DFT results

Formula	Space group	Method	Result
SrIn₂USe₄	P2/m	r2SCAN+rVV10	volume per atom 30.0 Å³/atom
CsF₂	I4/mmm	r²SCAN	theoretical energy band gap 2.50 eV
RbPbScF₆	Imma	r2SCAN shifted to the HSE06 gap with spin–orbit coupling	refractive index n (λ → ∞) 1.57; ε∞ 2.48; 589 nm refractive index 1.59; birefringence Δn at long wavelengths 0.040; Δn at 589 nm 0.045; V-number 41
Mg₅Au₃	P6₃/mcm	r²SCAN	resistivity–mean free path product along the worst axis 17.3 ×10⁻¹⁶ Ω m²
GdCrS3	Pnma	r²SCAN	gadolinium 5d occupation number per atom 1.8; gadolinium 4f occupation number per atom 7.1; Gd 4f-band center vs. VBM (occupied states) -5.44 eV; chromium 3d occupation number per atom 4.7; Cr 3d-band center vs. VBM (occupied states) -2.59 eV; sulfur 3p occupation number per atom 4.7
La₂RhIr₃Sb₄	P-4m2	r²SCAN	maximum integrated spin magnetization within an atomic sphere 0.44 μB
La3NbSb5	P63/mcm	r2SCAN+rVV10	interband contribution to ε2 at 0.5 eV 32; interband contribution to ε2 at 0.75 eV 28; interband contribution to ε2 at 1 eV 27; interband contribution to ε2 at 1.25 eV 23; interband contribution to ε2 at 1.5 eV 26; interband contribution to ε2 at 2 eV 17
ZrVMo₁₄	Cmmm	r²SCAN	interband contribution to ε2 at 0.5 eV 50; interband contribution to ε2 at 0.75 eV 33; interband contribution to ε2 at 1 eV 34; interband contribution to ε2 at 1.25 eV 37; interband contribution to ε2 at 1.5 eV 34; interband contribution to ε2 at 2 eV 30